Computed values

crystal  symmetry  method  energy relative to the fluorite structure [meV/atom]
epsilon-TiH2  I4/mmm  PET-OMAD-S (machine-learned potential)  0.30